First-principles data

Compound  Case  Functional  Remark  C_Q(⁶⁷Zn) [MHz]
a-InGaZnO4 cooled at a rate of 270 × 10¹² K/s  Zn atom (bonded to 4 O; to 5 O without the defect; 2.21 Å from the defect) at interstitial H (charge -1; as a hydroxyl; nearest metals Zn at 2.2 Å, Zn at 2.3 Å, In at 2.5 Å, In at 2.6 Å and In at 2.7 Å)  HSE06 on r²SCAN geometries  such values missed their lab check; a learned potential made the glass; metals trap two of the electrons, and in HSE06 such forms are almost never as stable as charge +1; includes a lasting rearrangement of the glass  -22.2